Computed values

Calculations on PhSH adsorbed on hydroxylated α-Al2O3(0001), with 15.3 bridging OH per nm² (associative (non-dissociative) adsorption at 0.73 nm⁻²) with r2SCAN+rVV10 (remark: not checked against measurements) yield an adsorption energy (negative if bound) of -0.77 eV. Calculations on HNMe2 adsorbed on bare Si0.5Ge0.5(100), with buckled dimers (p(2×2)) (associative (non-dissociative) adsorption at 0.82 nm⁻²) with r2SCAN+rVV10 (remark: this method missed its lab check; one random arrangement of the alloy) yield an adsorption energy (negative if bound) of -1.99 eV. With ωB97M-V//r2SCAN+rVV10, we obtain for hydroxylated monoclinic HfO2(-111) (2.3 terminal OH and 2.3 bridging OH per nm²) with adsorbed SiF2 (associative (non-dissociative) adsorption at 0.76 nm⁻²) (remark: not checked against measurements) an adsorption energy (negative if bound) of -2.08 eV. Calculations on MoCl5 on clean Si(100)-p(2×2) with buckled dimers (associative (non-dissociative) adsorption at 0.85 nm⁻²) with r2SCAN+rVV10 (remark: this method missed its lab check; at best metastable, as a reacted form is lower in r2SCAN+rVV10) yield an adsorption energy (negative if bound) of -4.56 eV.